compound	symmetry	system	functional	remark	IP [eV]
huntite-type holmium aluminium borate (11-23) surface	-	outermost layer O (out of Al2BO), subsurface a half-occupied layer of B, Ho, a half-occupied layer of O, O, O (out of 3 O), AlBO (out of Al2BO), 2 O, a half-occupied layer of O and Al, from the bulk band edges	HSE	4f levels left out	8.4
Pb4Zr3TiO12	Pm	(010) surface, ending in half a plane of O over PbTiO, from the bulk band edges	r²SCAN	-	6.5
monoclinic LiCaGaN2 (100) surface	P2_1/c	outermost layer LiGa, subsurface N, from the bulk band edges	HSE	-	4.1
CoMoTeO6	P21212	(001) surface, ending in 2 O over Mo, from the bulk band edges	r2SCAN+U+rVV10	-	7.6
hexagonal Na2OsO4 (21-30) surface	P-62m	outermost layer O, subsurface Na (out of NaOs), O, O (out of NaO2), NaOs and O, from the bulk band edges	r²SCAN	-	4.6
orthorhombic Sr2BiInSe5 (010) surface	Cmc2_1	outermost layer Se, subsurface Se, from the bulk band edges	HSE	-	6.1
trigonal potassium fluorogermanate (01-11) surface	P-3m1	outermost layer 2 F, subsurface F, from the bulk band edges	r²SCAN	-	9.5
hexagonal gadolinium scandium oxide (10-11) surface	P6_3/mmc	outermost layer a half-occupied layer of Gd, subsurface 2 O, from the bulk band edges	HSE	-	5.5
orthorhombic K2Na3SiP3 (101) surface	Pnma	outermost layer Na, subsurface P, from the bulk band edges	HSE	-	3.3
orthorhombic Cu2ZnGeSe2S2 (111) surface	Fmm2	outermost layer a half-occupied layer of Zn, subsurface Se, from the bulk band edges	r²SCAN	-	4.7
MnPdTeO6	P-31c	(10-12) surface, ending in 2 O over 2 O and PdTe, from the bulk band edges	HSE	-	7.5
tetragonal perovskite strontium tantalum oxynitride (110) surface	-	outermost layer O, subsurface Ta2N2, from the bulk band edges	r²SCAN	-	5.5
monoclinic LaY3O6 (001) surface	C2	outermost layer Y, subsurface O, from the bulk band edges	r²SCAN	-	4.5
tetragonal dipotassium pentafluoroaluminate (101) surface	P4/mmm	outermost layer KF, subsurface 2 F, from the bulk band edges	r²SCAN	-	7.2
monoclinic BiN2F3 (001) surface	P2_1/m	outermost layer N, subsurface N, from the bulk band edges	r2SCAN+rVV10	-	7.9
monoclinic As2SeS2 (110) surface	P2_1/c	outermost layer a half-occupied layer of S, subsurface As, a half-occupied layer of S, As, S, As, a half-occupied layer of S and Se, from the bulk band edges	r2SCAN+rVV10	-	5.7